formula  symmetry  case  theory  remark  result
CsGaBr4  Pnma  (100) surface, 6.1 Å film  HSE06  -  ionization potential (IP) 7.81 eV
Zr3Ti3SiAs2  P31m, #157  Bi_{As} defect, 1 in 6  HSE06  -  ΔE_sub 2.47 eV
Li2ThBr6  P-31m, #162  -  r²SCAN+D3(BJ)  -  volume per atom 29.4 Å³/atom
MnFeAl4  P4/mmm, #123  -  WC  -  electronic density of states near the Fermi level (within about 0.2 eV) 0.369 states/eV per atom; near-E_F spin polarization -73.91 %; largest atomic spin magnetic moment 1.034 μ_B
ordered InSe0.5S0.5  Pmn21, #31  sheet, 1 layer  HSE06+D3  -  theoretical minimum direct band gap 2.588 eV
Nb6RuAu  Pm-3, #200  Li_{Au} defect, 1 in 4  HSE06  -  electronic density of states near the Fermi level (within about 0.4 eV) 0.573 states/eV per atom
Ca3ZnN  Pm-3m, #221  As_{N} defect, 1 in 8  r2SCAN  -  electronic density of states near the Fermi level (within about 0.4 eV) 0.597 states/eV per atom
Ce2Si7  Cmmm, #65  -  r2SCAN  -  electronic density of states near the Fermi level (within about 0.2 eV) 0.785 states/eV per atom
Ba2ZnO3  C2/c  B substituting for Zn, 1 in 4  r²SCANh  doubtful: a hybrid seldom loses a moment, so this one has probably kept a false state from its start  theoretical widest band gap in the vicinity of the Fermi level 3.488 eV; theoretical occupied-unoccupied gap 0.000 eV; total spin magnetic moment of the cell 0.000 μ_B; largest atomic spin magnetic moment 0.000 μ_B
InBi (indium bismuthide)  P4/nmm, #129  Lu_{In} defect, 12.5% Lu  PBEsol  -  electronic density of states near the Fermi level (within about 0.4 eV) 0.414 states/eV per atom
NbMoS3Se  Cm, #8  P_{Se} defect (next to 3 Mo), 1 in 6  r²SCAN+D3(BJ)  -  ΔE_sub 1.42 eV
MnAu7  I4/mmm  neutral Au vacancy (site 2 of 3), 32-atom cell  r2SCAN  -  electronic density of states near the Fermi level (within about 0.4 eV) 0.325 states/eV per atom; total spin magnetic moment of the cell 0.045 μ_B; largest atomic spin magnetic moment 4.325 μ_B